First-principles data

When HfCp(NMe2)3 adsorbed on α-cristobalite SiO2(101) with 4.9 single silanols per nm² (coverage 0.61 per nm², intact) is calculated with RPBE-D3//r2SCAN+rVV10 (remark: the same calculation in r2SCAN+rVV10 missed its lab check), the adsorption energy, defined as E(adsorbate/surface) − E(surface) − E(free adsorbate) is -1.01 eV.